Computed values

| formula | symmetry | case | theory | remark | result |
|---|---|---|---|---|---|
| Mg2GeSiN4 | Pc | gallium atom occupying a silicon lattice site (GaSi), 1 of 4 replaced | GGA-PBE | - | lattice constant a 5.153 Å; lattice constant b 6.601 Å; lattice constant c 5.489 Å; mean distance from the doped site to its 4 nearest neighbours 1.949 Å; change in volume per atom 2.096 % |
| MgCd3O4 | Amm2 | (010) surface, 8.7 Å film | GGA-PBEsol | - | electron affinity 5.4 eV |
| ordered W0.25Mo0.75Se2 | Pmm2 | - | GGA-PBE | doubtful: it includes the strain energy of another functional's geometry | formation energy -0.6 eV per atom |
| β-PbO | Pbcm | sheet, 1 layer | HSE06+D3(BJ) | - | ionization potential 5.4 eV |
| Hg3ZnSe2Te2 | Cm | - | PET-OMAD-S (machine-learned potential) | - | shear modulus (Hill average) 14.57 GPa; Young's modulus (Hill average) 39.59 GPa; Poisson's ratio (Hill average) 0.358; longitudinal speed of sound in a polycrystal 2.965 km/s; transverse speed of sound in a polycrystal 1.393 km/s; elastic Debye temperature 150.5 K |
| delta′-LiAl3 | Pm-3m | - | PET-MAD-S 1.6 (machine-learned potential) | - | formation energy -0.1 eV per atom |
| ordered SrTe0.25Se0.75 | Pm-3m | - | GGA-PBE | - | hole mass (harmonic mean over directions) 0.373 m_e; shear modulus (Hill average) 26.11 GPa; Young's modulus (Hill average) 64.08 GPa; highest zone-centre vibration of the computed cell 157.7 cm⁻¹; Poisson's ratio (Hill average) 0.227; longitudinal speed of sound in a polycrystal 4.074 km/s |
| Sn8Sb4Br3Cl | R-3m | - | GGA-PBE | - | energy of mixing from Sn2SbCl and Sn2SbBr in the R-3m structure 1.528 meV/atom |